DFT results

crystal & symmetry & system & functional & result \\
\hline
Pd2Ni & I4/mmm & +2% uniaxial strain along [001] & BLYP & density of states within about 0.2 eV of the Fermi level 1.452 states/eV per atom; mean Fermi velocity 2.885 10⁵ m/s; spin polarisation near the Fermi level -69.24 %; largest spin moment on one atom 0.823 μB \\
SiP & P-3m1 & -2% biaxial strain in the (0001) plane & rev-vdW-DF2 & energy relative to the unstrained cell 9.884 meV/atom; mean in-plane stress, positive in tension -3.934 GPa \\
hexagonal caesium magnesium chloride & - & - & r2SCAN & lowest optical phonon at the zone centre (negative if imaginary) 36.80 cm⁻¹; mean lattice thermal conductivity at 300 K 1.730 W/(m K); lattice thermal conductivity across the c axis at 300 K 0.546 W/(m K); lattice thermal conductivity along the c axis at 300 K 4.097 W/(m K); mean lattice thermal conductivity at 300 K with a single isotope of each element 1.781 W/(m K) \\
Sc$_{2}$Co$_{3}$Ga & R$\bar{3}$m, #166 & - & rVV10 & volume 14.3 Å³/atom \\